First-principles data

Ir2SmGe2 (I4/mmm)
functional: MACE-MPA-0 (machine-learned potential)
formation energy: -0.77 eV per atom

YNi4Sn (Cmmm)
functional: HSE06
formation energy: -0.37 eV per atom

NaAcSbH (P-6m2)
functional: rVV10
formation energy: -0.67 eV per atom

YAsO2S (P3m1)
functional: PBEsol
formation energy: -1.88 eV per atom

InNi4Sc (Cmmm)
functional: BEEF-vdW
formation energy: -0.24 eV per atom

NbSrP2O8 (C2/m)
functional: PBEsol
formation energy: -2.60 eV per atom

Ba2SrInN (P4/mmm)
functional: PBEsol
formation energy: -0.44 eV per atom

AlNbW2 (P42/mmc)
functional: HSE06
remark: doubtful: it includes the strain energy of another functional's geometry
formation energy: -0.16 eV per atom

cobalt phosphoselenide (P213)
functional: OFR2
formation energy: -0.53 eV per atom

TiAg2SeTe2 (Cmc21)
functional: PBEsol
formation energy: -0.31 eV per atom

Zn2Mg2Sr (C2/m)
functional: MACE-MPA-0 (machine-learned potential)
formation energy: -0.15 eV per atom

BiSr2Cl2 (I4/mmm)
functional: PBEsol
formation energy: -1.72 eV per atom

Mg2Na2PSb (P4mm)
functional: r2SCAN
formation energy: -0.68 eV per atom

NiRu3Hf2 (R-3m)
functional: LDA
formation energy: -0.39 eV per atom

Cu4NbMg (F-43m)
functional: SevenNet-l3i5 (machine-learned potential)
formation energy: 0.01 eV per atom

Ge3C (R3m)
functional: SCAN
remark: doubtful: it includes the strain energy of another functional's geometry
formation energy: 0.58 eV per atom

CdPd (Pnma)
functional: PBEsol
formation energy: -0.35 eV per atom

Ga6PSb5 (Pmm2)
functional: PBEsol
formation energy: -0.14 eV per atom

C15 Cr2Zr
functional: RPA@r²SCAN
formation energy: -0.09 eV per atom

ScTiCu4GeAl (P4/mmm)
functional: HSE06
remark: doubtful: it includes the strain energy of another functional's geometry
formation energy: -0.32 eV per atom

Mg4ZnO5 (R-3m)
functional: BLYP
remark: doubtful: it includes the strain energy of another functional's geometry
formation energy: -2.55 eV per atom

ZnAuZr2 (I4/mmm)
functional: r2SCAN
formation energy: -0.40 eV per atom

Mg4Cd3S6Se (R3m)
functional: LDA
remark: doubtful: it includes the strain energy of another functional's geometry
formation energy: -1.06 eV per atom

VMnRu2 (P4/mmm)
functional: RPA@PBEsol
remark: doubtful: it includes the strain energy of another functional's geometry
formation energy: -0.22 eV per atom

ScCdGa (P-6m2)
functional: PET-OMat-S (machine-learned potential)
formation energy: -0.37 eV per atom

ZnCdBeS3 (Cm)
functional: r2SCAN
formation energy: -0.98 eV per atom

CdN6 (C2)
functional: LDA
remark: doubtful: it includes the strain energy of another functional's geometry
formation energy: 0.23 eV per atom
expt.: CdN6 (Pbca): formation enthalpy 108 kcal/mol, or 0.669 eV/atom (298 K)

TaRuBi (F-43m)
functional: SCAN+rVV10
formation energy: -0.11 eV per atom

GaFe2V (Fm-3m)
functional: MACE-MPA-0 (machine-learned potential)
formation energy: -0.27 eV per atom

Al2AgNiRu (I4mm)
functional: PBEsol
formation energy: -0.43 eV per atom

ordered Ge0.75Si0.25 (P3m1)
functional: r2SCAN
formation energy: 0.03 eV per atom

orthorhombic CsSnBr3 (Pnma)
functional: rev-vdW-DF2
formation energy: -1.55 eV per atom